Relaxed structures from a DFT study of an ordered monolayer of the phosphonic acid C6H6F9O3P (R-PO(OH)2 → RPO3H* + H*, R = 1H,1H,2H,2H-perfluorohexyl, H* on a surface anion) on bare rutile TiO2(110)

They can include metastable forms, forms that only their symmetry keeps from distorting, and reference structures, such as a clean host or a free molecule. Many lattices were held, and may come from another functional. Learned potentials proposed many of the starting structures, and made any amorphous part.

A slab (6 C, 9 F, 10 H, 29 O, 1 P and 12 Ti atoms), relaxed in rev-vdW-DF2 with the first 18 atoms held:
67
Lattice="4.7614 3.4867 0 -3.8299 5.23 0 0 0 42" pbc="T T F"
H -3.136 5.734 1
H -0.756 7.477 1
H -0.01 4.998 1.433
H 2.371 6.741 1.433
O -1.346 6.812 1.391
O 1.035 8.555 1.391
O -1.915 2.615 2.001
O 0.466 4.358 2.001
Ti 0 0 3.27
Ti 2.381 1.743 3.27
O 0.441 1.895 3.27
Ti -0.725 3.487 3.27
O 2.821 3.639 3.27
O -1.89 5.078 3.27
Ti 1.656 5.23 3.27
O 0.491 6.821 3.27
O -1.915 2.615 4.538
O 0.466 4.358 4.538
O -3.794 5.213 5.317
O -1.422 6.944 5.315
O 0.043 2.444 6.543
O 2.429 4.192 6.516
Ti 0.494 4.339 6.525
Ti -0.225 7.84 6.537
O -1.441 4.501 6.592
Ti -2.593 6.105 6.571
O 0.916 6.228 6.57
Ti -1.899 2.598 6.669
O 2.377 1.779 7.887
O 0.949 8.679 7.871
O 0.571 4.296 8.534
O 2.868 6.037 8.552
O -1.809 5.048 9.726
Ti -0.614 3.472 9.771
Ti -3.747 5.153 9.779
O 0.411 1.815 9.88
O 0.513 6.761 9.885
Ti -1.387 6.938 9.858
O 2.911 3.618 9.975
Ti 1.662 5.103 9.958
O 0.469 4.298 11.051
O -1.91 2.677 11.231
H -2.423 3.422 11.655
O 2.198 1.622 11.824
O -3.37 4.973 11.849
H -0.786 2.116 12.366
P 1.076 0.93 12.631
O -0.079 1.915 13.059
H -0.334 4.432 13.501
H 0.017 6.164 13.673
C -0.539 5.321 14.116
C -2.04 5.645 14.198
F 1.789 3.778 14.624
H -2.618 4.783 14.567
H 1.614 1.247 14.896
F 2.238 5.811 15.367
C -0.013 5.078 15.515
C 1.49 4.688 15.607
F -0.728 4.071 16.129
F 4.18 3.899 16.237
F -0.174 6.214 16.288
F 1.574 2.737 16.963
C 1.903 4.061 16.987
C 3.423 4.174 17.331
F -1.047 1.926 17.768
F 1.219 4.662 18.003
F 3.735 3.29 18.302

A slab (6 C, 9 F, 10 H, 29 O, 1 P and 12 Ti atoms), relaxed in rev-vdW-DF2 with the first 18 atoms held:
67
Lattice="-6.2106 3.4867 0 -4.7614 -3.4867 0 0 0 42" pbc="T T F"
H -10.278 0.504 1
H -7.898 2.247 1
H -7.152 -0.232 1.433
H -4.771 1.511 1.433
O -8.488 1.582 1.391
O -6.107 3.325 1.391
O -6.676 -0.872 2.001
O -4.296 0.872 2.001
Ti -2.381 -1.743 3.27
O -4.321 -1.591 3.27
O -9.032 -0.152 3.27
Ti -5.486 0 3.27
Ti 0 0 3.27
O -1.94 0.152 3.27
O -6.651 1.591 3.27
Ti -3.105 1.743 3.27
O -6.676 -0.872 4.538
O -4.296 0.872 4.538
O -10.96 0.007 5.313
O -8.582 1.749 5.315
Ti -6.668 -0.869 6.538
O -8.601 -0.714 6.536
O -6.235 1.016 6.534
O -4.73 -1.022 6.569
Ti -1.165 -0.854 6.553
O -2.35 0.721 6.57
Ti -9.763 0.867 6.557
Ti -4.298 0.872 6.64
O -8.571 1.74 7.873
O -6.187 3.462 7.879
O -6.697 -0.841 8.537
O -4.337 0.936 8.542
O -4.357 -1.56 9.742
Ti -7.89 -1.672 9.783
Ti -2.42 -1.668 9.778
O -1.942 0.184 9.842
Ti -4.785 -3.458 9.871
O -9.028 -0.121 9.891
Ti -5.589 -0.018 9.934
O -6.665 1.624 9.949
O -6.721 -0.862 11.085
O -4.227 0.786 11.164
H -3.669 0.119 11.642
O -2.711 -1.559 11.815
O -4.6 -3.29 11.867
H -7.822 -0.5 12.31
P -9.598 0.787 12.618
O -8.523 -0.298 13.008
H -5.088 -0.428 13.346
C -3.878 -2.065 14.22
H -6.028 -1.64 14.242
C -5.072 -1.095 14.223
H -2.969 -1.567 14.595
F -6.376 1.494 14.619
H -4.066 -2.926 14.877
F -3.854 0.609 15.337
C -4.961 -0.215 15.455
C -6.182 0.705 15.73
F -7.286 -0.085 15.897
F -1.414 -0.196 16.224
F -4.771 -0.992 16.581
F -5.021 2.513 16.784
C -6.057 1.642 16.979
C -7.315 2.51 17.291
F -8.38 1.74 17.593
F -5.805 0.897 18.092
F -0.835 -0.175 18.342

A slab (6 C, 9 F, 10 H, 29 O, 1 P and 12 Ti atoms), relaxed in rev-vdW-DF2 with the first 18 atoms held:
67
Lattice="4.7614 3.4867 0 -3.8299 5.23 0 0 0 42" pbc="T T F"
H -3.136 5.734 1
H -0.756 7.477 1
H -0.01 4.998 1.433
H 2.371 6.741 1.433
O -1.346 6.812 1.391
O 1.035 8.555 1.391
O -1.915 2.615 2.001
O 0.466 4.358 2.001
Ti 0 0 3.27
Ti 2.381 1.743 3.27
O 0.441 1.895 3.27
Ti -0.725 3.487 3.27
O 2.821 3.639 3.27
O -1.89 5.078 3.27
Ti 1.656 5.23 3.27
O 0.491 6.821 3.27
O -1.915 2.615 4.538
O 0.466 4.358 4.538
O -3.797 5.213 5.316
O -1.425 6.945 5.313
O 0.044 2.446 6.543
O 2.428 4.192 6.517
Ti 0.494 4.337 6.528
Ti -0.237 7.83 6.543
O -1.443 4.502 6.592
Ti -2.606 6.094 6.56
O 0.916 6.23 6.57
Ti -1.9 2.598 6.672
O 2.381 1.776 7.884
O 0.945 8.686 7.869
O 0.568 4.3 8.534
O 2.871 6.036 8.552
O -1.816 5.045 9.723
Ti -0.615 3.475 9.776
Ti -3.755 5.162 9.775
Ti -1.38 6.929 9.849
O 0.417 1.821 9.88
O 0.518 6.764 9.877
O 2.905 3.616 9.969
Ti 1.662 5.104 9.96
O 0.466 4.306 11.053
O -1.902 2.674 11.229
H -2.427 3.396 11.672
O -3.401 4.994 11.844
O -1.612 6.837 11.821
H -0.756 2.167 12.399
P 1.078 0.936 12.612
O -0.041 1.943 13.075
H -1.105 5.05 13.877
F 1.954 6.247 14.126
C -1.994 5.642 14.153
H -1.61 6.573 14.598
H 0.798 8.438 14.876
C -2.9 4.906 15.161
C -2.508 3.447 15.29
F -1.149 3.33 15.492
F 1.534 3.986 15.549
H -2.811 5.367 16.155
F 0.197 6.279 16.28
C 1.555 6.191 16.468
C 1.926 4.683 16.653
F 3.283 4.556 16.788
F 1.862 6.841 17.637
F 1.503 2.652 17.807
C 1.3 3.99 17.911
F -0.027 4.217 18.006
F 1.897 4.426 19.041

A slab (12 C, 18 F, 22 H, 71 O, 2 P and 30 Ti atoms), relaxed in rev-vdW-DF2 with the first 45 atoms held:
155
Lattice="3.3121 10.4601 0 -8.5913 1.7433 0 0 0 42" pbc="T T F"
H -7.898 2.247 1
H -5.517 3.991 1
H -3.136 5.734 1
H -0.756 7.477 1
H 1.625 9.221 1
H -4.771 1.511 1.433
O -6.107 3.325 1.391
H -2.391 3.255 1.433
H -0.01 4.998 1.433
O -3.727 5.068 1.391
O -1.346 6.812 1.391
H -6.221 8.485 1.433
O 1.035 8.555 1.391
H -3.84 10.228 1.433
O -5.176 12.042 1.391
O -4.296 0.872 2.001
O -1.915 2.615 2.001
O 0.466 4.358 2.001
O -5.745 7.845 2.001
O -3.364 9.588 2.001
Ti 0 0 3.27
O -6.651 1.591 3.27
Ti -3.105 1.743 3.27
O 0.441 1.895 3.27
O -4.271 3.335 3.27
Ti -6.211 3.487 3.27
Ti -0.725 3.487 3.27
O -1.89 5.078 3.27
Ti -3.83 5.23 3.27
Ti 1.656 5.23 3.27
O -5.77 5.382 3.27
O 0.491 6.821 3.27
Ti -1.449 6.973 3.27
O -3.389 7.125 3.27
Ti -4.555 8.717 3.27
Ti 0.931 8.717 3.27
O -1.008 8.869 3.27
O -5.72 10.308 3.27
Ti -2.174 10.46 3.27
O 1.372 10.612 3.27
O -4.296 0.872 4.538
O -1.915 2.615 4.538
O 0.466 4.358 4.538
O -5.745 7.845 4.538
O -3.364 9.588 4.538
O -8.549 1.75 5.311
O -6.198 3.472 5.322
O -3.805 5.233 5.322
O -1.454 6.948 5.305
O 0.956 8.709 5.298
Ti -0.277 7.812 6.447
O -2.336 0.709 6.532
O -3.843 2.756 6.549
Ti -4.997 4.356 6.492
O -6.171 5.944 6.549
O 0.914 6.248 6.539
O -1.407 9.428 6.542
Ti 2.191 9.62 6.493
O -5.293 9.732 6.547
O 0.037 2.454 6.561
Ti -7.372 2.61 6.638
Ti -1.913 2.609 6.562
Ti 0.494 4.35 6.581
O -1.46 4.503 6.566
O -3.796 7.681 6.576
Ti -5.731 7.851 6.615
Ti -3.348 9.579 6.636
Ti -0.968 11.317 6.625
O -2.903 11.483 6.578
Ti -2.637 6.083 6.656
O 0.949 8.709 7.829
O -6.197 3.509 7.884
O -3.806 5.192 7.892
O -1.416 6.993 7.866
O -5.276 12.17 7.878
O -1.94 2.579 8.529
O 0.495 4.373 8.538
O -5.77 7.852 8.548
O -3.354 9.593 8.545
O -0.937 11.318 8.552
Ti -0.742 3.469 9.634
Ti 0.954 8.706 9.606
O 0.394 1.88 9.77
Ti -6.216 3.516 9.803
O -1.812 5.085 9.818
Ti -1.456 7.021 9.843
O -3.39 7.102 9.802
O -6.624 1.618 9.858
O -4.293 3.326 9.931
Ti -3.814 5.208 9.867
O -5.734 5.389 9.913
Ti -6.848 7.068 9.925
O -0.947 8.882 9.907
O -5.747 10.303 9.932
Ti -2.223 10.42 9.946
Ti -5.273 12.193 9.923
Ti -3.203 1.645 9.958
O 0.507 6.841 9.965
Ti -4.527 8.718 9.987
O 1.372 10.577 9.984
O -4.347 0.894 11.143
O -1.91 2.65 11.123
O -5.714 7.824 11.106
O -3.346 9.574 11.105
O 0.498 4.249 11.196
H 1.018 3.509 11.607
H -2.307 3.275 11.768
O -1.624 6.996 11.823
O -8.348 1.805 11.878
O -6.565 3.635 11.858
O -3.508 5.24 11.86
H -5.379 1.241 12.43
H -0.511 4.686 12.351
P -2.332 5.895 12.631
P -7.199 2.479 12.671
O -1.27 4.8 13.035
O -6.082 1.468 13.119
H -3.798 8.38 13.244
H -1.109 2.171 13.344
H -4.925 7.012 13.282
F -5.898 9.715 13.837
C -4.136 7.526 13.853
H -1.327 0.558 14.043
C -0.813 1.522 14.18
C -7.886 3.062 14.23
C -2.979 6.566 14.158
F -3.249 3.099 14.473
H -7.365 3.998 14.487
F 1.564 6.171 14.482
H -2.152 7.071 14.678
H -3.311 5.72 14.78
F 0.081 8.674 14.818
C -6.081 8.832 14.871
H -7.621 2.316 14.994
C -4.747 8.07 15.122
F -3.395 1.057 15.327
C -1.299 2.161 15.466
C -2.852 2.299 15.521
F -0.745 3.415 15.624
F -3.879 8.94 15.76
F -5.327 4.068 15.917
F -5.02 7.047 16.011
C 0.429 8.189 16.038
C 1.961 7.897 16.094
F 2.61 9.1 16.141
F -0.285 7.065 16.276
F -5.659 1.981 16.538
F -0.91 1.415 16.563
C -3.448 2.887 16.84
C -4.992 3.12 16.829
F 0.11 9.104 16.977
F -2.871 4.101 17.097
F 2.199 7.23 17.258
F -3.178 2.037 17.87
F -5.378 3.548 18.049

A slab (12 C, 18 F, 22 H, 71 O, 2 P and 30 Ti atoms), relaxed in rev-vdW-DF2 with the first 45 atoms held:
155
Lattice="11.9034 8.7167 0 -3.8299 5.23 0 0 0 42" pbc="T T F"
H -3.136 5.734 1
H -0.756 7.477 1
H 1.625 9.221 1
H 4.006 10.964 1
H 6.386 12.707 1
H -0.01 4.998 1.433
H 2.371 6.741 1.433
O -1.346 6.812 1.391
H 4.751 8.485 1.433
O 1.035 8.555 1.391
H 7.132 10.228 1.433
O 3.415 10.299 1.391
O 5.796 12.042 1.391
H 9.513 11.971 1.433
O 8.177 13.785 1.391
O -1.915 2.615 2.001
O 0.466 4.358 2.001
O 2.846 6.102 2.001
O 5.227 7.845 2.001
O 7.608 9.588 2.001
Ti 0 0 3.27
Ti 2.381 1.743 3.27
O 0.441 1.895 3.27
Ti -0.725 3.487 3.27
Ti 4.761 3.487 3.27
O 2.821 3.639 3.27
O -1.89 5.078 3.27
Ti 1.656 5.23 3.27
Ti 7.142 5.23 3.27
O 5.202 5.382 3.27
O 0.491 6.821 3.27
Ti 4.037 6.973 3.27
Ti 9.523 6.973 3.27
O 7.583 7.125 3.27
O 2.871 8.565 3.27
Ti 6.417 8.717 3.27
O 9.964 8.869 3.27
O 5.252 10.308 3.27
Ti 8.798 10.46 3.27
O 7.633 12.052 3.27
O -1.915 2.615 4.538
O 0.466 4.358 4.538
O 2.846 6.102 4.538
O 5.227 7.845 4.538
O 7.608 9.588 4.538
O -3.788 5.236 5.312
O -1.434 6.958 5.33
O 0.957 8.713 5.323
O 3.312 10.436 5.304
O 5.709 12.197 5.298
O 2.431 4.199 6.541
O 0.929 6.246 6.544
O 7.184 7.687 6.544
Ti -0.241 7.827 6.54
O 5.672 9.735 6.542
Ti 4.486 11.304 6.454
Ti 6.95 13.105 6.477
O 0.043 2.452 6.568
Ti 0.477 4.344 6.622
O -1.461 4.503 6.584
O 4.807 5.941 6.554
Ti -2.591 6.112 6.632
Ti 2.857 6.081 6.564
Ti 5.249 7.842 6.585
O 3.306 7.995 6.562
O 9.548 9.414 6.552
Ti 2.111 9.553 6.609
Ti 7.621 9.591 6.625
O 8.053 11.476 6.552
Ti -1.902 2.6 6.661
O 5.708 12.174 7.832
O 7.166 5.256 7.873
O -1.409 6.975 7.893
O 0.962 8.691 7.895
O 11.884 8.703 7.871
O 0.514 4.363 8.534
O 2.853 6.081 8.524
O 5.254 7.865 8.543
O 9.973 11.294 8.545
O 7.584 9.598 8.562
Ti 4.027 6.972 9.649
Ti 5.698 12.194 9.611
O 0.482 1.896 9.802
O -1.904 5.05 9.796
Ti 7.131 5.267 9.79
O 5.171 5.372 9.789
Ti 11.866 8.734 9.842
Ti -0.726 3.439 9.933
O 0.518 6.817 9.896
Ti -1.408 6.888 9.879
O 7.622 7.145 9.92
O 2.965 8.596 9.854
Ti 0.924 8.707 9.869
Ti 6.518 8.817 9.946
O 9.938 8.821 9.916
O 2.867 3.623 9.968
Ti 1.588 5.121 9.952
O 5.239 10.326 10.003
Ti 8.821 10.494 10.027
O 7.599 12.057 9.956
O -1.875 2.618 11.111
O 0.445 4.343 11.094
O 2.851 6.151 11.136
O 7.621 9.593 11.134
O 5.258 7.745 11.206
H 5.772 7.007 11.629
H 2.39 6.791 11.723
O 0.092 0.172 11.827
O 6.783 5.401 11.86
O -1.523 6.735 11.887
O 1.266 8.689 11.861
H 4.26 8.269 12.323
P 2.378 9.433 12.645
P -2.607 5.999 12.683
H -1.4 3.996 12.931
O 3.542 8.446 13.038
H 3.725 5.654 13.344
H 7.999 12.439 13.584
O 0.596 1.776 13.739
H -0.38 1.866 13.657
C -1.93 4.639 13.651
F 9.704 10.453 13.814
H 3.472 3.997 13.916
C 3.99 4.944 14.142
C 5.509 4.727 14.221
C 8.804 12.607 14.317
H -1.204 5.02 14.38
F 1.562 6.465 14.407
H 6.036 5.647 14.521
F 8.084 8.304 14.452
F 6.911 10.604 14.722
C 9.204 11.254 14.85
H 1.928 9.18 14.959
H 8.382 13.188 15.154
F 1.329 4.456 15.325
C 3.468 5.49 15.454
C 1.919 5.682 15.483
C 8.032 10.452 15.494
F 4.047 6.714 15.732
F -0.721 7.086 15.745
C 8.289 8.915 15.655
F -1.686 2.637 15.777
F 9.586 8.697 16.039
F 3.799 4.648 16.5
F 6.077 8.561 16.5
F 7.487 6.873 16.569
C 7.367 8.216 16.705
F 7.776 10.999 16.725
C 1.335 6.348 16.772
C -0.226 6.448 16.834
F -0.789 5.218 16.901
F 1.814 7.625 16.868
F 1.729 5.643 17.87
F -0.576 7.14 17.936
F 7.722 8.551 17.962
